{"formula": "single magnesium adatom at an A-type step, with its square microfacet, on Co(0001)", "xc": "transition-state theory on RPBE", "remark": "the same calculation in r2SCAN+rVV10 missed its lab check on barriers; the program warned about an electronic state; only a scale, as the barrier is under 3 kT", "jump rate per path parallel to the step at its foot, 250 °C [s⁻¹]": 2.1e+11, "jump rate per path parallel to the step at its foot, 400 °C [s⁻¹]": 3.8e+11}
{"formula": "bare Ir(111) slab", "case": "O atom (in C2CoNO3; bonded to N) of reacted Co(CO)3(NO) (split into C2CoNO3 (on Ir) and CO (on Ir)), coverage 0.98 × 10¹⁴ cm⁻²", "xc": "r2SCAN ΔSCF on r2SCAN+rVV10 geometries", "remark": "its lab check passed, but had no case like this; other products may be lower", "binding energy of the O 1s photoemission line (zero at the Fermi level, calibrated using one measured line) [eV]": 531.30}